DFT results

Calculations on BaHfZn4 (P6/mmm, No. 191) with r2SCAN meta-GGA yield an unscreened free-electron (Drude) plasma energy of 3.60 eV, an unscreened plasma energy (minimum over polarisation directions) of 1.83 eV, an energy of the lowest-lying plasmon of 11.41 eV, a solar absorptivity of the opaque material of 46 %, a visible transmittance T_vis at a film thickness of 10 nm of 28 % and a spectral width of the indefinite-permittivity range of 0.00 eV.
Calculations on Ca3Ga3Ge2Ir (P-62m, No. 189) with r2SCAN meta-GGA yield an unscreened free-electron (Drude) plasma energy of 3.74 eV, an unscreened plasma energy (minimum over polarisation directions) of 3.01 eV, an energy of the lowest-lying plasmon of 14.20 eV, a solar absorptivity of the opaque material of 49 %, a visible transmittance T_vis at a film thickness of 10 nm of 21 % and a spectral width of the indefinite-permittivity range of 0.00 eV.